[GW (G₀W₀@r2SCAN)] As3 Bi1 Li4 Mg4 in P-43m, cubic: calculated band gap = 1.5 eV
[DFT (r2SCAN)] Au2 F8 Sn1, 2D slab: unit cell dimension a = 4.913 Å, length of lattice vector b = 7.731 Å, thickness excluding van der Waals radii = 3.136 Å